Computed values

According to LAK on r2SCAN geometries, a Zn atom (bonded to 4 O at 1.91 to 2.03 Å) (the lower in coupling of 2 such) in low-density amorphous InGaZnO$_4$ (5.53 g/cm³) (quenched, defect-free, sample ID 1) (remark: such values missed their lab check; a learned potential made the glass) has a ⁶⁷Zn C_Q of -22.2 MHz.